First-principles data

## Ba5Ge2Bi (space group I4/mcm)
DFT-r2SCAN results
cell volume per atom: 40.2 Å3/atom

## Ga3Al2P3S3 (space group Pmm2), point defect V(Al)
DFT-HSE06 results
remark: further charges may be stable
(+3/+1) CTL above the VBM: 0.10 eV
(+3/+1) CTL below the CBM: 2.57 eV
(+1/-1) CTL above the VBM: 0.77 eV
(+1/-1) CTL below the CBM: 1.90 eV
(-1/-2) CTL above the VBM: 1.83 eV
(-1/-2) CTL below the CBM: 0.84 eV

## hexagonal BN, vacancy-mediated sulfur diffusion on the nitrogen sublattice, +2 charge state
DFT-r2SCAN results
remark: The guest and the vacancy have formal charges of one sign, so they may repel, and be kept together only by the definition; only the highest hops were relaxed with spin polarisation
migration barrier at least along [0 0 1]: 5.00 eV

## YMn2O6 (space group P-31m)
DFT-HSE06 results
maximum absolute local magnetic moment on Mn (atomic-sphere integration): 2.67 μ_B
maximum absolute local magnetic moment on O (atomic-sphere integration): 0.60 μ_B

## Sr2CaZn (space group P4mm)
DFT-r2SCAN results
cohesive energy (E_coh): 1.88 eV per atom
density of states at the Fermi level: 0.55 per eV per atom
bare linear specific-heat coefficient γ_b: 5.16 mJ/(mol K²)

## RhSnF6 (space group P-1)
r2SCAN shifted to the HSE06 gap results
E_onset (direct absorption, α = 10/μm): 5.73 eV

## LiSrPO4 (space group P61)
DFT-r2SCAN results
rms thermal displacement of Li atoms parallel to c at 298 K: 0.117 angstrom
u_rms,⊥c(Li, 298 K): 0.103 angstrom
rms thermal displacement of Sr atoms parallel to c at 298 K: 0.081 angstrom
u_rms,⊥c(Sr, 298 K): 0.096 angstrom
rms thermal displacement of P atoms parallel to c at 298 K: 0.073 angstrom
u_rms,⊥c(P, 298 K): 0.074 angstrom

## LiBiOS (space group Pca21)
r2SCAN+rVV10 shifted to the HSE06 gap results
absorption coefficient at 589 nm from direct transitions: 24 per μm

## Y2Fe2Ga2C (space group C2/m)
r2SCAN with spin–orbit coupling results
iron orbital moment m_orb for the [1 0 0.63] spin direction: 0.059 μ_B
gallium orbital moment m_orb for the [1 0 0.63] spin direction: -0.003 μ_B
orbital magnetic moment of iron with spins along the b axis: 0.039 μ_B
orbital magnetic moment of gallium with spins along the b axis: -0.001 μ_B

## Ti2O(PO4)2 (space group P-1), vanadium atom occupying a titanium lattice site, Wyckoff position 2i (0.14, 0.38, 0.31), at the chemical potential limit that most favours the defect
r2SCAN with HSE06 band edges results
midgap formation energy: -0.34 eV

## scheelite-type LuVO4 (space group I41/a), point defect Lu(V), at the chemical potential limit most favorable to the defect
r2SCAN with HSE06 band edges results
midgap formation energy: 2.68 eV

## Au2MnAl (space group P4/mmm)
r2SCAN with spin–orbit coupling results
magneto-crystalline anisotropy energy density K_MCA: 0.85 MJ/m³
magnetic anisotropy energy (MAE): 0.34 meV per magnetic atom